First-principles data

Calculations on H at an interstitial site in low-density amorphous InGaZnO4, ρ = 4.75 g cm⁻³ (mean over sites, Fermi level at the conduction band minimum, against ½H2) with DFT (r2SCAN) (remark: a learned potential made the glass; not checked against measurements) yield a formation energy at charge +1 of -0.67 eV and a ΔEf for q = -1, considering only hydridic H for q = -1 of 0.81 eV.

With rev-vdW-DF2, we obtain for the WHBr adsorbate on W(110) (remark: this method missed its lab check) a formation energy from bulk W and gaseous HBr of -1.66 eV.

With rev-vdW-DF2, we obtain for Mo(NH)F3/β-Mo2N(001) (mixed Mo/N termination) (remark: this method missed its lab check) a formation energy w.r.t. Mo(s) + HF(g) + NH3(g) + H2(g) of -4.70 eV.

With r²SCAN+rVV10//rev-vdW-DF2, we obtain for F-precovered Ir(111) (13.6 F per nm²) with adsorbed NH2 (A = 1.03 nm²) (remark: the same calculation in rev-vdW-DF2 missed its lab check on clean surfaces) an energy of formation from NH3(g) and H2(g) of -1.40 eV and a change in adsorbate binding energy from the clean surface (positive = weakened, negative = strengthened) of -0.80 eV.

With optB88-vdW//rev-vdW-DF2, we obtain for adsorbed H atom on B-precovered Rh(111), B precoverage 23.8 × 10¹⁴ cm⁻² (A = 1.01 nm²) (remark: the same calculation in rev-vdW-DF2 missed its lab check on clean surfaces; the surface itself rearranges; the layer rearranges into a lower form than its reference; the layer has a lower arrangement that the search missed) a formation energy w.r.t. H2 gas of -0.73 eV and a change in adsorbate binding energy from the clean surface (positive = weakened, negative = strengthened) of -0.27 eV.

With r²SCAN+rVV10//rev-vdW-DF2, we obtain for COH on the Si-terminated (111) surface of CoSi2 (remark: the same calculation in rev-vdW-DF2 missed its lab check) a formation energy (gas-phase references: CH4, H2O, H2) of 2.33 eV.

With optB88-vdW//rev-vdW-DF2, we obtain for BBB adsorbed on C54-TiSi2(111) with Si termination (remark: the same calculation in rev-vdW-DF2 missed its lab check; the surface itself rearranges) an energy of formation from BH3(g) and H2(g) of -1.82 eV.

Calculations on CH3CNCH2(ads) on RhAl(110) with Al/Rh termination with r²SCAN+rVV10//rev-vdW-DF2 (remark: the same calculation in rev-vdW-DF2 missed its lab check) yield a formation energy (gas-phase references: CH4, NH3, H2) of 3.87 eV.